DFT results

Compound  Space group  Method  Remark  Result
NiSnTe  Pmn21  HSE06  -  computed electronic band gap 0.00 eV
La₂Rh₅Cu₂Sb  P4/mbm  r²SCAN  -  average QTAIM charge of La 1.48 e; average QTAIM charge of Rh -0.58 e; average QTAIM charge of Cu -0.10 e; average QTAIM charge of Sb 0.13 e
Sr₅Si₄  C2/m  r²SCAN  metallic, and in good metals electrons carry most of the heat  bulk-to-shear modulus ratio 1.42; P-wave velocity V_P 4.60 km s⁻¹; shear sound velocity 2.77 km s⁻¹; average elastic wave velocity v_m 3.06 km s⁻¹; Debye temperature (Θ_D) 295 K; κ_ph,min 0.59 W/m-K
HfCoNiAl  F-43m  r²SCAN  -  Hf 5d orbital occupancy per atom 3.3; mean energy of the filled hafnium 5d states measured from the Fermi level -2.95 eV; Co 3d orbital occupancy per atom 7.8; mean energy of the filled cobalt 3d states measured from the Fermi level -2.43 eV; Ni 3d orbital occupancy per atom 8.8; mean energy of the filled nickel 3d states measured from the Fermi level -2.75 eV
BaBi₆O₄(PO₄)₄  P-1  HSE06  -  computed smallest direct gap 5.01 eV; computed electronic band gap E_g with SOC included 4.36 eV; computed lowest direct bandgap including spin-orbit interaction 4.45 eV
Ni₃InSnS₂  R-3m  r²SCAN  -  V/N 16.2 Å³ per atom
CuP₃O₈  C2/m  r²SCAN  -  electron effective mass 0.63 m0
Ti7Bi2  P-62m  r²SCAN  -  Ti-3d N(E_F) per eV per Ti atom 0.90; Bi-6s N(E_F) per eV per Bi atom 0.003; Bi-6p N(E_F) per eV per Bi atom 0.073
NbCrB₄  Immm  r²SCAN  -  average volume of niobium atoms by Bader partitioning 11.1 Å^3; average volume of chromium atoms by Bader partitioning 8.9 Å^3; average volume of boron atoms by Bader partitioning 8.1 Å^3
Ti₂MoSi₂  P4/mbm  r²SCAN  -  colour parameter L* 77; CIELAB red-green coordinate a* 0.00; color parameter b* -2; colour coordinate C* (CIELAB) 2
BaNiSc₂S₄  Cmcm  r²SCAN  -  splitting of the top two valence bands 0.09 eV
C₁₉H₁₄F₃OP  P-1  r2SCAN+rVV10  -  electron effective mass at 24° from the a axis 3.5 m0; effective mass of electrons (26° from the normal to the a–c plane) 14 m0; effective mass of electrons at an angle of 14° to the crystallographic c axis 32 m0